With rev-vdW-DF2, we obtain for tin replacing phosphorus (Sn_{P}) (site 1 of 4) in Ga2PAs (Pm) (1 in 8) (remark: doubtful: it includes the strain energy of another functional's geometry) a substitutional energy of 1.69 eV.

With DFT (PBEsol), we obtain for a neutral copper monovacancy (V_{Cu}) in Ta3Cu (Pm-3n) (32-atom cell, Ta-rich) a formation energy of 3.46 eV.

With HSE06 hybrid DFT, we obtain for the (010) surface plane of RbAu2PSe4 (I222) (8.0 Å film) a surface formation energy of 0.06 J m-2.

Calculations on the (110) surface plane of MgYNiCu (F-43m) (4.6 Å film) with DFT-LDA yield a workfunction of 2.52 eV.